At the HSE06 on r²SCAN geometries level, an In atom (bonded to 6 O; 3.98 Å from the defect) at an O vacancy holding two H (charge 0; as two H on metals; the missing O was bonded to 3 In and 1 Zn; nearest metals In at 2.1 Å, In at 2.3 Å, Zn at 2.3 Å, In at 2.4 Å and Zn at 2.9 Å) in InGaZnO<sub>4</sub> (amorphous) (remark: such values missed their lab check, which had only other elements; a learned potential made the glass; includes a lasting rearrangement of the glass) shows a ¹¹⁵In NMR quadrupolar coupling parameter C_Q of -126 MHz.